First-principles data

formula  symmetry  method  result
orthorhombic CaAg₂SnSe₄  #74  r2SCAN meta-GGA  nearest neighbours (Sn–Se) 2.76 Å; nearest neighbours (Ag–Se) 2.78 Å; nearest neighbours (Ca–Se) 2.90 Å
monoclinic LiSrScS₃  #11  r2SCAN meta-GGA  nearest neighbours (Li–S) 2.32 Å; nearest neighbours (Sc–S) 2.58 Å; nearest neighbours (Sr–S) 3.01 Å
tetragonal V₈Cr  #139  r2SCAN meta-GGA  nearest neighbours (V–Cr) 2.53 Å; nearest neighbours (V–V) 2.57 Å
tetragonal TiPt₇Si₂  #139  r2SCAN meta-GGA  nearest neighbours (Pt–Si) 2.45 Å; nearest neighbours (Pt–Pt) 2.79 Å; nearest neighbours (Ti–Pt) 2.79 Å